Simulation summary

[HSE06] A-type La2O3, H_i-V_O associate: transition level above valence band (-2/-3) = 4.94 eV, transition level below conduction band (-2/-3) = 0.37 eV
[r2SCAN with HSE06 band edges] Zn4Se3S (R3m), Ni on Zn's site, site 3a at 0 0 0.25: zero phonon line (hole capture at charge -1) = 1.85 eV, relaxation energy (hole capture at charge -1) = 0.21 eV, mean phonon energy (hole capture at charge -1) = 22 meV, lower bound on the Huang Rhys factor (hole capture at charge -1) = 9.5, classical barrier to nonradiative capture (hole capture at charge -1) = 3.17 eV, emission peak if radiative (hole capture at charge -1) = 1.64 eV
[PBE0] monoclinic ordered Hf0.5Zr0.5O2 (Pc), Ga_Hf-Al_Zr associate, ordered alloy structure (remark: the host may rearrange around Al_Zr–Ga_Hf(+1); the host may rearrange around Al_Zr–Ga_Hf(0)): transition level above valence band (+1/0) = 1.20 eV
[r2SCAN] tetragonal Mg4ScY5(0 0 1) surface (P4/mmm), outermost layer Mg, subsurface Y, Mg, Y, Mg and Y and, on the other side, outermost layer Y, subsurface Sc: mean surface energy = 0.90 J/m², mean tensile surface stress averaged over directions = 1.0 N/m
[HSE06] mawsonite Cu6Fe2S8Sn(1 1 0) surface, outermost layer half a plane of Cu, subsurface 2 S, from the bulk band edges: ionization energy = 5.9 eV
[r2SCAN+U] Ba3Mo2O7 (I4/mmm), (001) surface, ending in O over Ba: computed gap at face = 0.66 eV
[r2SCAN] cubic Ba2H6Ru(1 1 1) surface (Fm-3m), outermost layer Ba, subsurface 3 H, from the bulk band edges: ionization energy = 2.9 eV
[r2SCAN with HSE06 band edges] tetragonal Al2CS (I-42d), V_S, in the growth limit that most favours this defect (remark: further charges may be stable): formation energy with Fermi level at valence band top (charge +2) = -0.83 eV, formation energy with Fermi level at valence band top (charge +1) = 0.57 eV, formation energy with Fermi level at valence band top (charge 0) = 2.24 eV